* Ta5V5Ge6 (No. 38), Ga substituting for Ge (Ga_Ge) (site 2 of 4), substituted fraction x = 1/12: r2SCAN+SOC energy of substitution 0.2 eV
* TaPd (No. 129), Sc substituting for Ta (Sc_Ta), substituted fraction x = 1/16: r2SCAN+SOC (remark: doubtful: it includes the strain energy of another functional's geometry) energy of substitution -0.8 eV
* TaTe4 (No. 66), Cr substituting for Ta (Cr_Ta), substituted fraction x = 1/8: r2SCAN meta-GGA (remark: doubtful: the cells may differ in a second way, such as a distortion that only some of them made, so their differences needn't come from the stated change) energy of substitution 0.7 eV
* InAl2P3 (No. 9), S substituting for P (S_P) (site 3 of 3), substituted fraction x = 1/24: HSE06 hybrid DFT energy of substitution 0.5 eV
* La2In3Al (No. 69), Zr substituting for La (Zr_La) (14-fold site), substituted fraction x = 1/12: optB88-vdW (remark: doubtful: it includes the strain energy of another functional's geometry) energy of substitution 1.6 eV
* Pd9Al2Bi (P4/mmm), Ni substituting for Pd (site 1 of 4), 1 in 36: GGA-PBEsol energy of substitution 0.6 eV
* Cu2Ti3O8 (No. 12), Nb substituting for Ti (Nb_Ti) (site 1 of 2), substituted fraction x = 1/6: GGA-PBEsol (remark: not the ground state) energy of substitution 0.5 eV
* TlSe-type InGaSe2 (I4/mcm), Hg substituting for Ga, 1 in 8: r2SCAN meta-GGA energy of substitution 1.8 eV
* LaAg2SnGe (I4mm), Ga substituting for Ge, 1 in 5: r2SCAN meta-GGA energy of substitution -0.1 eV
* Sr2Au4Al3Ge (No. 115), As substituting for Ge (As_Ge), substituted fraction x = 1/4: r2SCAN-L (remark: doubtful: it includes the strain energy of another functional's geometry) energy of substitution -0.1 eV
* Sc3Rh2In3 (No. 189), Ir substituting for Rh (Ir_Rh), substituted fraction x = 1/6: GGA-PBEsol energy of substitution 0.1 eV
* TaSn3S8 (No. 10), Se substituting for S (Se_S) (site 1 of 4), substituted fraction x = 1/16: r2SCAN+D3(BJ) energy of substitution 0.3 eV
* In2PAs (No. 31), Zn substituting for In (Zn_In) (next to 4 As), substituted fraction x = 1/16: PBEsol+D3(BJ) (remark: doubtful: it includes the strain energy of another functional's geometry) energy of substitution 0.5 eV
* beta′-MoO3 (P21/c), Sn substituting for Mo (site 1 of 2), 1 in 8: GGA-PBEsol energy of substitution 5.7 eV
* TaCrB4 (No. 191), Co substituting for Cr (Co_Cr), substituted fraction x = 1/4: GGA-PBEsol energy of substitution 1.0 eV
* Y2AgAl8 (No. 65), Zn substituting for Al (Zn_Al) (site 2 of 3), substituted fraction x = 1/24: r2SCAN meta-GGA energy of substitution 0.0 eV
* Ru3CoAgAl5 (No. 8), Ni substituting for Ru (Ni_Ru) (next to 1 Ag, 7 Al, 2 Co and 4 Ru), substituted fraction x = 1/9: r2SCAN meta-GGA energy of substitution 0.9 eV
* serrabrancaite (H2MnPO5), N substituting for O (N_O) (next to 1 P), substituted fraction x = 1/20: r2SCAN meta-GGA (remark: not the ground state) energy of substitution 4.6 eV
* Zn7Se5Te2 (No. 160), Cl substituting for Se (Cl_Se) (site 2 of 5), substituted fraction x = 1/15: HSE06 hybrid DFT (remark: doubtful: it includes the strain energy of another functional's geometry) energy of substitution 1.5 eV
* Hf3Zn3N (Fd-3m), Fe substituting for Zn (6-fold site), 1 in 12: r2SCAN meta-GGA (remark: doubtful) energy of substitution 0.5 eV
* YCu2O4 (No. 15), Ni substituting for Cu (Ni_Cu), substituted fraction x = 1/8: r2SCAN+rVV10 energy of substitution -0.8 eV
* BiSbTe (Pnma), Si substituting for Sb, 1 in 8: DFT-LDA (remark: doubtful: it includes the strain energy of another functional's geometry) energy of substitution 0.9 eV
* SrAuSbSe3 (P21/m), Y substituting for Sr, 1 in 4: MACE-MPA-0 (machine-learned potential) energy of substitution 0.1 eV
* HfZrPd2Cu2Al2 (No. 115), Ga substituting for Al (Ga_Al) (site 1 of 2), substituted fraction x = 1/8: PET-MAD-S 1.6 (machine-learned potential) energy of substitution 0.3 eV